Cd₂STe (P4̄m2); r²SCAN (remark: doubtful: it includes the strain energy of another functional's geometry); energy of mixing ΔE_mix (reference states: CdTe and CdS, both in space group F4̄3m) 39.04 meV/atom